Calculated properties

amorphous Tm2O3 on monolayer MoS2
functional: r2SCAN with hybrid band edges
remark: a learned potential made the glass; this method failed its lab check; 4f levels left out
hole barrier: 0.246 eV

amorphous Al2O3 on GaN
functional: r2SCAN with hybrid band edges
remark: a learned potential made the glass; this method missed its lab check
hole barrier: 1.421 eV
observed: the interface of GaN with Al2O3: valence band offset = 1.8 eV (GaN's edge is the higher, plasma-enhanced ALD film, in situ XPS/UPS)

amorphous Sc1O1.29N0.14 on monolayer MoS2
functional: r2SCAN with hybrid band edges
remark: a learned potential made the glass; this method failed its lab check
hole barrier: 0.146 eV

amorphous Ti0.9Mg0.1O1.9 on GaN
functional: r2SCAN with hybrid band edges
remark: a learned potential made the glass; this method missed its lab check
hole barrier: 1.009 eV

P-62m TaN(11-20) on P63/mmc BaAgSb(11-20)
functional: r2SCAN+rVV10 with HSE06 band edges
remark: this method failed a lab check: a barrier's change between two metals on one substrate
hole barrier: -0.20 eV